DFT results

Formula & Space group & experimental value & Theory & E$_{f}$ [eV atom⁻¹] \\
\hline
LuYTaVO8 & C2 & - & DFT (r2SCAN) & -3.38 \\
Rb4CoO2F3 & P4/nmm & - & DFT (r2SCAN) & -2.28 \\
NaZnSb & P4/nmm & - & DFT (r2SCAN) & -0.41 \\
CoAlO$_{2}$(OH)$_{2}$ & Pmc2$_{1}$ & - & r2SCAN+rVV10 & -1.90 \\
CoMn$_{2}$F$_{6}$ & P$\bar{1}$ & - & r2SCAN+U & -2.71 \\
Rh$_{2}$O$_{3}$ & Pbca & Rh2O3 (phase not stated): formation enthalpy -383 kJ/mol, or -0.7939 eV/atom (298 K) & DFT (r2SCAN) & -0.89 \\
Ta$_{2}$H & P23 & Ta2H (phase not stated): formation enthalpy -32.6 kJ/mol (single crystal, 298 K) & DFT (r2SCAN) & -0.12 \\
InOCl & Pmmn & - & rev-vdW-DF2 & -1.51 \\
BeSiO$_{3}$ & C2/c & - & DFT (r2SCAN) & -2.95 \\
CaMgPd & P$\bar{6}$2m & - & DFT (PBE) & -0.60 \\
TlPb$_{2}$SbTe$_{4}$ & R$\bar{3}$m & - & DFT (r2SCAN) & -0.36 \\
Y$_{2}$SeS$_{2}$ & Pnma & - & DFT (r2SCAN) & -2.32 \\
KCu$_{2}$Te$_{2}$ & P6$_{3}$/mmc & - & DFT (r2SCAN) & -0.45 \\
RbI$_{3}$ & Pa$\bar{3}$ & RbI3 (Pnma): formation enthalpy -82.8 kcal/mol (298 K) & r2SCAN+rVV10 & -0.88 \\
K$_{2}$CoH$_{7}$ & P3m1 & - & DFT (PBE) & -0.15 \\
FeSi-type CoGe & - & - & DFT (r2SCAN) & -0.02 \\
LiCa$_{3}$ & R$\bar{3}$m & - & r2SCAN+rVV10 & 0.05 \\
trigonal CrAlSbO6 & P312, #149 & - & r2SCAN+U & -2.23 \\
LiOsO$_{4}$ & C2/m & - & r2SCAN+rVV10 & -1.35 \\
MgMnB$_{2}$O$_{5}$ & P$\bar{1}$ & - & r2SCAN+U & -2.68 \\
FeCrV2O8 & Pmma & - & r2SCAN+U & -2.22 \\
RuCu2H6 & Fm-3m & - & DFT (r2SCAN) & 0.36 \\
Eu$_{3}$FeO$_{6}$ & Cmc2$_{1}$ & - & DFT (r2SCAN) & -2.80 \\
NbV$_{2}$Ru & Fm$\bar{3}$m & - & DFT (r2SCAN) & -0.25 \\
Rb$_{2}$TlInH$_{4}$ & Amm2 & - & hybrid DFT (HSE06) & -0.11 \\
NbO & P$\bar{6}$2m & NbO (Pm-3m): formation enthalpy -419.9 kJ/mol, or -2.176 eV/atom (298 K) & DFT (PBE) & -1.59 \\
VMoO$_{5}$ & P4/nmm & - & r2SCAN+U & -2.15 \\
Y2Mg6S9 & P-31m & - & DFT (PBE) & -1.62 \\
YCo$_{5}$ & P6/mmm & - & DFT (r2SCAN) & -0.08 \\
Cu$_{2}$GaBS$_{4}$ & I$\bar{4}$2m & - & DFT (r2SCAN) & -0.54 \\
CuMg$_{2}$Ni$_{3}$O$_{6}$ & Cm & - & DFT (r2SCAN) & -1.67 \\
NaCl-type AgF & - & formation enthalpy -206 kJ/mol, or -1.07 eV/atom (cubic, 298 K) & DFT (PBE) & -0.93 \\